{"formula": "low-density non-crystalline InGaZnO4 (mass density 4.75 g/cm³)", "case": "In atom (with a share of the trapped electrons; neighbours O at 2.15, 2.25, 2.50 and 2.52 Å; nearest metal Zn at 2.70 Å; 2.47 Å from the defect) at an O vacancy holding one H (charge -1; as H on metal; the missing O was bonded to 1 In, 1 Ga and 1 Zn; nearest metals Zn at 1.6 Å, Ga at 2.0 Å, In at 2.5 Å, Ga at 3.2 Å and Zn at 3.7 Å)", "xc": "HSE06 ΔSCF on r²SCAN geometries", "remark": "not checked against measurements; a learned potential made the glass; metals trap two of the electrons, and in HSE06 such forms are almost never as stable as charge +1; without the cell's charged background, about 0.2 eV higher per unit of positive charge", "In 3d binding energy relative to the average for indium in the defect-free film [eV]": -0.56}